Computed values

r2SCAN meta-GGA run on Co diffusion along the Σ27 (115)[1-10] symmetric tilt grain boundary in fcc Cu (remark: this method missed its lab check) finished: segregation energy, E_seg, with respect to the most stable bulk site in Cu (negative for attraction) = -0.01 eV